Computed values

LC-ωPBE-D3(BJ)/SMD//B3LYP-D4 predicts that the oxidation of the Si-Si linkage in SiH$_{2}$(SiH$_{3}$)-SiH$_{3}$ (a molecular model of silicon) in aqueous media with H$_{2}$O$_{2}$ as the oxidant (alternative path (not the lowest found) via multi-step oxidation, 3 extra explicit waters, 1 M etchant) (remark: this method missed its lab check) has an activation free energy at 25 °C (largest rise from the reactants or any earlier minimum) of 162.5 kJ/mol.

RPBE//rev-vdW-DF2 gives cyclo[CH(SiI$_{3}$)CHCHCHCH]* → cyclo[CH(SiI$_{2}$)CHCHCHCH]* + I* on Si-terminated C54-TiSi$_{2}$(111) (remark: the barrier may be too low, as DFT didn't follow the whole path) an E$_{a}$,app (from the gas-phase reactant) of 1.15 eV.

HSE06 gives $\mathrm{Fe_{Si}}$ in α-quartz silica (space group P3$_{2}$21) (+1 charge state, S = 3/2, symmetry close to C2) a total spin population on the Fe atoms of 2.64 electrons, a total spin population on the O atoms of 0.31 electrons and a total spin population on the Si atoms of 0.04 electrons.

harmonic transition-state theory on optB88-vdW//rev-vdW-DF2 predicts that bond cleavage in CH$_{3}$NH* yielding CH$_{3}$N* and H* on the Mo/N-terminated (001) facet of β-phase Mo$_{2}$N (remark: the same calculation in rev-vdW-DF2 missed its lab check on barriers) has a log10 of the rate constant of the forward reaction in s⁻¹ at 200 °C of 2.0, a log10 of the rate constant of the forward reaction in s⁻¹ at 300 °C of 4.0, a log10 of the rate constant of the forward reaction in s⁻¹ at 400 °C of 5.3 and a log10(k$_{rev}$/s⁻¹) at 300 °C, per site at unit coverages of -0.1.